DFT results

HSE predicts that SrCaY4S8 (space group No. 160) has a computed maximum bandgap in the neighbourhood of the Fermi energy of 3.480 eV and a computed occupied-unoccupied gap of 3.480 eV.
r²SCAN predicts that the (001) surface of MnCO3 (space group P2/c) (11.6 Å film) (remark: not the ground state) has a magnetic moment per atom of 1.00 Bohr magnetons per atom.
r²SCAN gives c-BAs an energy at which optical absorption first reaches 10 per micrometre of 3.502 eV, a reflectivity at 589 nm of 28.08 %, an index of refraction at 589 nm of 3.255, an extinction coefficient k at 589 nm of 0.000, an index of refraction at 193 nm of 2.349 and an extinction coefficient k at 193 nm of 3.718. In the lab, BAs (F-43m) shows a refractive index of 3.29 (zincblende, 298 K).
LAK gives a (11-20)-oriented LiGeBiTe3 surface (space group No. 156) (8.5 Å slab) a computed minimum vertical band gap of 1.236 eV.
vdW-DF2 predicts that a (110)-oriented Y3Rh2In surface (space group No. 123) (9.5 Å slab) (remark: doubtful) has a density of states within about 0.2 eV of the Fermi energy of 0.777 states/eV per atom.
PET-OMat-S (machine-learned potential) gives a (0001)-oriented Nb3C2 surface (space group No. 167) (12.5 Å slab) a surface energy per unit area of 2.97 J/m2.
r2SCAN+SOC gives a neutral iridium monovacancy in WMoIrRh (space group No. 47) (32-atom supercell) a density of states within about 0.4 eV of the Fermi energy of 0.620 states/eV per atom.
MS1 gives the (010) surface of Mg2Zn2Se3Te (space group Cm) (8.3 Å film) a VBM depth below vacuum of 6.02 eV.
r2SCAN+D3(BJ)-ATM+SOC predicts that a silicon dopant on an antimony site in Hf5CuSb3 (space group No. 193) (on 1 of 12 sublattice sites) has a density of states within about 0.4 eV of the Fermi energy of 0.519 states/eV per atom.
r²SCAN predicts that Fe substituting for V (10-fold site) in SrV3O7 (space group Pmmn) (8.33% Fe) has a net μ_spin per cell of 15 μB and a largest atomic spin magnetic moment of 3.569 μB.
r2SCAN+SOC gives BaSrCdPBi (space group No. 36) (remark: doubtful: the gap is so narrow that the bands may be inverted) a CBM effective mass of 0.11 mₑ.
r²SCAN gives CuHfP2 (space group No. 129) a density of states within about 0.2 eV of the Fermi energy of 0.284 states/eV per atom.
r²SCAN gives a titanium dopant on a vanadium site (site 3 of 3) in Ta4V3Rh (space group No. 123) (on 1 of 12 sublattice sites) a substitutional energy of 0.41 eV.
r²SCAN predicts that a (100) slab of Zr2Ge (thickness ≈ 10 Å, Sc substituted for the outermost Zr) has a density of states within about 0.2 eV of the Fermi energy of 1.014 states/eV per atom.
SevenNet-l3i5 (machine-learned potential) gives La2InGaO6 (space group No. 12) a θD from elastic constants of 391.0 K.
r2SCAN+SOC gives a neutral palladium monovacancy in ZrPd2Sb (space group No. 194) (32-atom supercell) a density of states within about 0.4 eV of the Fermi energy of 0.469 states/eV per atom.
GGA-PBEsol predicts that Y substituting for W (14-fold site) in W (space group Pm-3n) (1 in 32) has a density of states within about 0.4 eV of the Fermi energy of 0.506 states/eV per atom.
GGA-PBEsol predicts that a (100)-oriented LaZn3Si surface (space group No. 107) (4.2 Å slab) has a work function of 3.77 eV.
r²SCAN gives Sc4Zr3TiCo8 (space group No. 221) (remark: doubtful) a formation energy from the elements of -0.36 eV per atom.
r²SCAN gives a nickel dopant on an aluminum site (site 1 of 5) in Sr2AuAl7 (space group No. 99) (on 1 of 28 sublattice sites) a substitutional energy of 0.04 eV.
TASK predicts that a two-dimensional (2D) nanosheet of WTe2 (space group No. 187) (3-layer) has a CBM effective mass of 0.29 mₑ.
SOGGA11 gives a titanium dopant on a vanadium site (site 2 of 2) in V3Mo8 (space group No. 12) (on 1 of 9 sublattice sites) a density of states within about 0.4 eV of the Fermi energy of 0.610 states/eV per atom.
GGA-PBEsol predicts that Al4TiGeO10 (space group Amm2) has a formation energy from the elements of -2.82 eV per atom.
r²SCAN predicts that TaIrNi4 (space group No. 216) has a computed band gap Eg of 0.00 eV.
HSE predicts that a neutral Sn vacancy (site 2 of 2) in β-LiSn (space group I41/amd) (24-atom cell) has a density of states within about 0.4 eV of the Fermi energy of 0.234 states/eV per atom.
PET-OMat-S (machine-learned potential) predicts that a lead dopant on a tin site (3-fold site) in Sn3O4 (space group No. 14) (on 1 of 12 sublattice sites) (remark: doubtful: it includes the strain energy of another functional's geometry) has a substitutional energy of 0.38 eV.
PET-OMat-S (machine-learned potential) gives Mg2PtSn (space group No. 194) (remark: without LO-TO splitting) a highest phonon wavenumber at q = 0 (without LO–TO splitting) of 300 cm^-1.
GGA-PBEsol gives VFeMo6B8 (space group No. 8) an average volume per atom of 9.8 Å³/atom.
HSE12 gives a two-dimensional (2D) nanosheet of NbSn3S8 a computed maximum bandgap in the neighbourhood of the Fermi energy of 0.649 eV.
LC-ωPBE predicts that a neutral Se-on-Tl antisite in TlCuSe (space group P4/nmm) (24-atom cell) (remark: doubtful: a missing or small moment may come from starting with too little spin, or none) has a net μ_spin per cell of 0.000 μB and a largest atomic spin magnetic moment of 0.000 μB.
HSE predicts that the (11-20) surface of Ni3CuAl3 (space group R3m) (6.7 Å film) has a work function of 4.22 eV.
PBEsol+DMFT predicts that VNbO4 (space group No. 51) has a largest screened d-shell local moment in the paramagnetic phase of 1.553 μB and a maximum short-time (τ = 0) d-shell moment of 2.016 μB.